Crystal  System  Method  Remark  E_B(C 1s) (adsorbate-free surface E_vac = 0, calibrated to one experimental line) [eV]
bare anatase TiO2(101)  C atom (bonded to H and 2 C; one of 2 alike) of intact adsorbed thiophene, coverage 0.86 per nm²  HSE06 ΔSCF on r²SCAN+rVV10 geometries  its lab check passed, but had no case like this  290.12
α-cristobalite SiO2(101) with 4.9 Q³ silanols/nm²  C atom (in C6H17N3Zr; bonded to 3 H and N; one of 5 alike) of the adsorbed product of the step O-Zr(NMe2)3* + H → O-Zr(NMe2)2(NMeCH2)* + H2 (earlier: Zr(NMe2)4 binds at O-H and loses NMe2 as HNMe2), surface concentration Γ = 0.61 nm⁻²  PBEsol ΔSCF on r²SCAN+rVV10 geometries  its lab check passed, but had no case like this; the product may have lower forms  290.76
pristine am-Al2O3 surface  C atom (bonded to 3 H and O) of intact adsorbed MeOH, surface concentration Γ = 0.90 nm⁻²  HSE06 ΔSCF on r²SCAN+rVV10 geometries  one small patch, and a learned potential made the glass; at best metastable, as a reacted form is lower  293.68